With transition-state theory on r²SCAN+rVV10, we obtain for an isolated Cr adatom on Pt(111) (remark: this method missed its lab check on barriers; only a scale, as the barrier is under 3 kT) a rate per path of hopping in the easiest direction (400 °C) of 2e+11 s⁻¹.